First-principles data

Calculations on a surface Mo atom (bonded to 10 Mo, and to Xe of the adsorbate; level with the adsorbate-free surface's top heavy atom) beside reacted XeF2 (split into Xe (on Mo) and 2 × F (on Mo)) on clean Mo(110) (surface coverage 0.89 nm⁻²) with r2SCAN+rVV10 (remark: other products may be lower) yield a min. Mo-Mo bond distance of 2.65 angstrom, a largest bonded Mo–Mo distance of 3.16 angstrom and a Mo–Xe bond length to the adsorbate of 3.21 angstrom.